{"formula": "rupture of the Ge–H bond in Ge(OH)3-H on reaction with F⁻ in aqueous medium", "case": "microsolvated by 3 extra waters, 1 mol/L etchant, associative route", "xc": "DLPNO-CCSD(T)/CBS//B3LYP-D4 plus ωB97M-V/SMD solvation", "remark": "this method missed its lab check", "free energy of the product complex with respect to the isolated reactants at 25 °C [kJ mol⁻¹]": 7.8}